Calculated properties

HSE06 run on wurtzite gallium mononitride, pair made of a Ca-for-Ga substitution and a P-for-N substitution (CaGa–PN), charge 0, spin 1/2, about C3v symmetry, nucleus: Ga with 3 N at 1.91 to 1.95 Å and 1 P at 2.23 Å, 2.23 Å from the atom with the most spin, mean of 3 alike (remark: the isotropic part lacks core polarization) finished: gallium-69 hyperfine parameter along the principal axis of weakest coupling = -51.4 MHz, ⁶⁹Ga principal hyperfine coupling constant (second largest in magnitude) = -55.6 MHz, principal value of A(⁶⁹Ga) with the greatest magnitude = -56.2 MHz
DD-r2SCAN run on wurtzite ZnO in P63mc, Cu on Zn's site next to a vacancy of O, net spin 0 μB at charge +1 and 1 μB at charge 0 (remark: a lower electronic state was found; one charge is never the lowest (negative U); one vibration describes it poorly; from an extrapolated curve; such barriers missed their lab check, and real ones can be far lower) finished: height of the crossing point above the initial-state minimum in the configuration coordinate diagram, electron capture at q = +1 = 0.11 eV, nonradiative electron capture barrier in the Marcus approximation, charge state +1 before capture = 0.17 eV, Marcus hole-capture barrier, q = 0 = 0.04 eV
HSE06-D3(BJ)//r2SCAN+rVV10 run on low-cristobalite SiO2(101) with 4.9 single silanol groups per square nanometre, reaction O-Zr(NEtMe)3* + NH3 → O-Zr(NH2)(NEtMe)2* + HNEtMe (co-reactant's ligand exchange; following O-H* + Zr(NEtMe)4 → O-Zr(NEtMe)3* + HNEtMe; the grafted Zr is bonded to one O and one OH of the surface), 1.63 nm² slab cell (remark: r2SCAN+rVV10 missed its lab check on barriers; a lower path may exist; the path ends above the lowest product, and the step's own rise may be far lower) finished: effective energy barrier including the desorption step (largest climb from any state to any later state) = 1.21 eV
G0W0@ωB97X-D3(BJ)//ωB97X-D3(BJ) run on gaseous Ge(SiH3), name: (silyl)germanium (remark: not checked against measurements) finished: BE of occupied level 7 (levels counted from the highest, degeneracies grouped) = 18.1 eV
RPBE on r2SCAN geometries run on substitutional hafnium on an tantalum site in a-Ta50Si20N30, arithmetic mean over sites (remark: not checked against measurements; a learned potential made the glass) finished: E_sub (vs. bulk Hf and bulk Ta) = -0.67 eV
PBEsol on HSE06 geometries run on hafnon (hafnium(IV) silicate), vanadium-for-Hf substitution, charge -1, spin 1, about Cs symmetry, nucleus: V with 7 O at 2.01 to 2.28 Å, part of the defect and with the most spin (remark: transition-metal guests' couplings missed their lab check; the orbital term is left out, and may be large) finished: A_iso(⁵¹V) = -136 MHz, b(⁵¹V) (A_∥ = a + 2b) = 37.6 MHz
r²SCAN run on grain-boundary Mg in fcc Cu (Σ19 symmetric tilt, (331) plane, [1-10] axis), solute at the Cu site with the most free volume, 1 atom per 1.11 nm² (remark: this method missed its lab check) finished: segregation energy ΔE_seg from a bulk Cu substitutional site (negative if bound) = -0.29 eV
r2SCAN+rVV10 run on Pca2₁ Hf0.75Zr0.25O2 with 12.5% Y on cation sites, compensated by vacancies on 3.12% of O sites, fully relaxed Hf21Zr7Y4O62 supercell, one special quasi-random structure (remark: not checked against measurements) finished: polycrystalline bulk modulus in the Hill approximation = 212 GPa, Hill shear modulus, G_H = 93 GPa